First-principles data

Calculations on a neutral As vacancy (site 1 of 4) in Al2PAs (space group R3m) (48-atom cell, from the pure elements) with GGA-PBEsol yield an E$_{form}$ of 3.73 eV.

Calculations on Zn$_{Hg}^{0}$ (site 2 of 2) in Cd$_{3}$Hg$_{2}$Zn$_{3}$S$_{8}$ (space group P3m1) (48-atom supercell, elemental reference states) with HSE (remark: doubtful: it includes the strain energy of another functional's geometry) yield an E$_{form}$ of -1.67 eV.

With DFT-LDA, we obtain for a neutral O interstitial in YNi3Zn2 (space group Cmmm) (36-atom cell, from the pure elements) (remark: doubtful: it includes the strain energy of another functional's geometry) an E$_{form}$ of -2.66 eV.

With GGA-PBEsol, we obtain for Ga$_{In}^{0}$ in InGa$_{3}$N$_{4}$ (space group P$\bar{4}$m2) (32-atom supercell, elemental reference states) an E$_{form}$ of -1.25 eV.

Calculations on V$_{S}^{0}$ (site 1 of 4) in Zn$_{4}$S$_{2}$SeTe (space group P3m1) (48-atom supercell, elemental reference states) with GGA-PBEsol yield an E$_{form}$ of 3.55 eV.

Calculations on V$_{Ga}^{0}$ in CoGa$_{4}$Al (space group I4/mcm) (24-atom supercell, elemental reference states) with DFT-LDA (remark: doubtful: it includes the strain energy of another functional's geometry) yield an E$_{form}$ of 0.94 eV.

Calculations on H$_{i}^{0}$ in Ca$_{6}$S$_{5}$ (space group C2/m) (supercell of 33 atoms, under sulfur-rich conditions) with r²SCAN yield an E$_{form}$ of -0.59 eV.

With r²SCAN+rVV10, we obtain for a neutral Au vacancy in TiNi4Au (space group F-43m) (24-atom cell, from the pure elements) an E$_{form}$ of 2.70 eV.

Calculations on Te$_{i}^{0}$ in SbTeCl (space group P3m1) (27-atom supercell, elemental reference states) with PET-OMat-S+D3(BJ) (machine-learned potential) yield an E$_{form}$ of 1.79 eV.

Calculations on V$_{Rh}^{0}$ in Rh$_{3}$Cu$_{5}$ (space group R$\bar{3}$m) (supercell of 32 atoms, under rhodium-rich conditions) with optPBE-vdW (remark: doubtful: it includes the strain energy of another functional's geometry) yield an E$_{form}$ of 0.72 eV.

Calculations on a neutral Si vacancy (6-fold site) in Sc3Si5 (space group P31m) (24-atom cell, Sc-rich) with AM05 (remark: doubtful: it includes the strain energy of another functional's geometry) yield an E$_{form}$ of -0.01 eV.

Calculations on V$_{In}^{0}$ in Sc$_{3}$In$_{2}$AlN$_{6}$ (space group P$\bar{3}$m1) (36-atom supercell, elemental reference states) with GGA-PBEsol (remark: doubtful) yield an E$_{form}$ of 4.83 eV.

With HSE, we obtain for O$_{i}^{0}$ in MgCd$_{6}$ZnSe$_{8}$ (space group I$\bar{4}$m2) (32-atom supercell, elemental reference states) (remark: doubtful: it includes the strain energy of another functional's geometry) an E$_{form}$ of -0.04 eV.

With PET-OMat-S (machine-learned potential), we obtain for V$_{Ag}^{0}$ in Mg$_{2}$AuAg (space group P4/mmm) (32-atom supercell, elemental reference states) an E$_{form}$ of 0.62 eV.

With rev-vdW-DF2, we obtain for V$_{Zn}^{0}$ in Ba$_{2}$Ag$_{3}$ZnAl$_{4}$ (space group P$\bar{4}$m2) (40-atom supercell, elemental reference states) (remark: doubtful: it includes the strain energy of another functional's geometry) an E$_{form}$ of 1.12 eV.

With r²SCAN, we obtain for Li$_{i}^{0}$ in InAl$_{3}$Sb$_{4}$ (space group I$\bar{4}$2m) (32-atom supercell, elemental reference states) an E$_{form}$ of 0.36 eV.

Calculations on a neutral Pb vacancy in Pb2SnSe2Te (space group P-3m1) (24-atom cell, from the pure elements) with GGA-PBEsol yield an E$_{form}$ of 1.43 eV.

With GGA-PBEsol, we obtain for Zn$_{Cu}^{0}$ (5-fold site) in La$_{3}$Cu$_{4}$Zn$_{7}$ (space group C2/m) (28-atom supercell, elemental reference states) (remark: doubtful: it relaxed to a cell whose proportions differ from the given one's by over 8%) an E$_{form}$ of -0.21 eV.

Calculations on V$_{Al}^{0}$ (next to 2 As and 2 Sb) in Al$_{4}$As$_{3}$Sb (space group I2$_{1}$2$_{1}$2$_{1}$) (32-atom supercell, elemental reference states) with r²SCAN+D4 yield an E$_{form}$ of 3.35 eV.

Calculations on v$_{V}^{0}$ (6-fold site) in V$_{3}$C$_{2}$Si (space group P6$_{3}$/mmc) (48-atom supercell, elemental reference states) with PET-MAD-S 1.6 (machine-learned potential) yield an E$_{form}$ of 4.39 eV.

With GGA-PBEsol, we obtain for Mg$_{Na}^{0}$ in kononovite (NaMgSO$_{4}$F) (32-atom supercell, elemental reference states) an E$_{form}$ of 2.81 eV.

With r²SCAN, we obtain for a neutral C vacancy (next to 3 Hf and 3 V) in Hf5VC2N4 (space group P3m1) (48-atom cell, from the pure elements) (remark: doubtful: the cells may be in different spin or electronic states, so their differences needn't come from the stated change) an E$_{form}$ of 1.05 eV.

Calculations on V$_{Pd}^{0}$ in YAgPd$_{6}$O$_{8}$ (space group Pm$\bar{3}$) (32-atom supercell, elemental reference states) with r²SCAN+rVV10 yield an E$_{form}$ of 1.66 eV.

Calculations on N$_{i}^{0}$ in Ta$_{3}$MoS$_{7}$Se (space group R3m) (36-atom supercell, elemental reference states) with DFT-LDA (remark: doubtful: it includes the strain energy of another functional's geometry) yield an E$_{form}$ of 0.40 eV.